{"formula": "W₂MoCrN₄", "sg": "No. 164", "case": "uniaxial ε_[0001] = -3%, ε_⊥ = 0", "xc": "r²SCAN+rVV10", "remark": "doubtful: the average over energy may be far from the value at the Fermi level itself, and can even change the other way", "average DOS within approximately ±0.2 eV of the Fermi level [states/eV per atom]": 0.418}
{"formula": "Ba2PdWO6", "sg": "Fm-3m", "xc": "r²SCAN", "average DOS within approximately ±0.2 eV of the Fermi level [states/eV per atom]": 0.323, "C11 [GPa]": 101.3, "C12 [GPa]": 158.4, "C44 [GPa]": 55.64}
{"formula": "Ge2Ga2Te5", "sg": "P-3m1", "xc": "r²SCAN+rVV10", "average DOS within approximately ±0.2 eV of the Fermi level [states/eV per atom]": 0.338}
{"formula": "B2 CuZr", "case": "uniaxial [110] strain of +0.5%", "xc": "GGA-PBEsol", "average DOS within approximately ±0.2 eV of the Fermi level [states/eV per atom]": 1.344, "Fermi velocity averaged over the Fermi surface [10⁵ m/s]": 3.060, "strain-induced change in total energy [meV per atom]": 0.027, "tension-positive uniaxial stress [GPa]": 0.271}